Crystal & Functional & Remark & Reaction energy (each species adsorbed separately) [eV] \\
\hline
dissociation of adsorbed CH$_{3}$C(CH$_{2}$)(CH$_{3}$)NH$_{2}$ into adsorbed CH$_{3}$C(CH)(CH$_{3}$)NH$_{2}$ and H on Cu(111) & rev-vdW-DF2 & not checked against measurements & 0.62 \\